According to r²SCAN, triclinic Zn2V3AsO12 in P1, No. 1 has a ΔEf of -2.08 eV/atom.
According to r2SCAN+rVV10, trigonal Ra2P2S6 (10-12) in P31m, No. 157 has a surface energy per unit area of 0.37 J/m^2.
At the r2SCAN+rVV10 level, rhombohedral K2Ba5F12 in R-3m, No. 166 shows a ΔEf of -3.93 eV/atom.
According to r2SCANh, rhombohedral AgTaO3 in R-3c, No. 167 has a ΔEf of -2.25 eV/atom.
According to r2SCAN+rVV10, monoclinic ordered InTe0.75Se0.25 (121) in P2/c, No. 13 has a surface energy per unit area of 0.39 J/m^2.
According to HSE, monoclinic ordered Mg0.5Zn0.5As in P2_1/c, No. 14 has a calculated min. direct gap of 1.51 eV and a calculated band gap including spin-orbit coupling of 0.98 eV.
According to GGA-PBEsol, orthorhombic Ti3NbN5 in Cmcm, No. 63 has an atomic volume of 10.2 A^3/atom.
According to HSE, triclinic LiHg10Zn6RuO18 in P1, No. 1 has a calculated Eg of 2.14 eV.
At the r²SCAN level, rhombohedral Ca2Pd3O8 in R-3m, No. 166 shows a ΔEf of -1.44 eV/atom.
According to r2SCAN+U, triclinic HfV9O25 in P-1, No. 2 (remark: the magnetic order is undecided) has a magnetic moment per atom of 0.03 Bohr magnetons per atom.
At the r2SCAN+rVV10 level, ZnBe3Te4 in P3m1 shows a calculated Eg of 2.15 eV.
According to HSE, monoclinic Ca9Ge2S8 in P2, No. 3 has a calculated min. direct gap of 1.63 eV and a calculated band gap including spin-orbit coupling of 1.58 eV.
According to r²SCAN, monoclinic AgGeTeO6 in C2, No. 5 has a G of 47 GPa and a modulus of elasticity in tension of 125 GPa.
According to r²SCAN, trigonal LiYTe2 in P-3m1, No. 164 has a magnetic moment per atom of 0.00 Bohr magnetons per atom.
According to r²SCAN, orthorhombic KCuSnTe2 in Pnma, No. 62 has a density of 5.06 g/cm³, a decomposition energy (negative if stable) of 49 meV per atom and a crystal binding energy relative to isolated atoms of 3.01 eV/atom.
At the r²SCAN level, rhombohedral Na6O(CO3)2 (0001) in R-3, No. 148 shows a surface energy per unit area of 0.27 J/m^2.